Calculated properties

According to mBJ, Ag2TaNbO6 in R-3 has a CBM effective mass of 0.60 m_e.

According to DFT-PBE, BaSrZr2O6 in Amm2 has a CBM effective mass of 0.53 m_e.

At the DFT-PBEsol level, SnGe3O8 in Cmmm shows a CBM effective mass of 0.20 m_e.

At the DFT-PBE level, SnSi5C6 in P3m1 shows a CBM effective mass of 0.30 m_e.

At the r²SCAN+rVV10 level, WMo3S3Te5 in Cm (+2.4% [010]/[001] shear strain) shows a CBM effective mass of 0.62 m_e.

At the GLLB-SC level, HfGeTi2O8 in Pmm2 (+2.25% shear strain between [010] and [001]) shows a CBM effective mass of 0.62 m_e.

At the mBJ level, Al3PAs2 in P3m1 (fixed Ga3PAs2 cell) shows a CBM effective mass of 0.36 m_e.

According to DFT-PBE, TiSiO4 in Cc has a CBM effective mass of 3.25 m_e.

At the DFT-PBE level, Ba2HgB2O6 in R-3m (2.5 GPa) shows a CBM effective mass of 0.40 m_e.

At the DFT-PBEsol level, GaScO3 in R3m shows a CBM effective mass of 0.28 m_e.

According to DFT-PBEsol, HfSn2SiO8 in Cmmm has a CBM effective mass of 0.29 m_e.

According to WC, LaScAl2O6 in Imm2 has a CBM effective mass of 1.58 m_e.